Task: estimate the HSE06 on r2SCAN+rVV10 geometries result for ZrO₂ (polar orthorhombic, No. 29) doped with La on 6.25% of cation sites and H on 3.12% of anion sites (stress-free, single Zr₃₀La₂O₆₂H₂ special quasirandom structure, lowest-barrier path found without constraints for polarization reversal in 32 formula units).
Answer: computed band gap Eg (at the transition state) 5.25 eV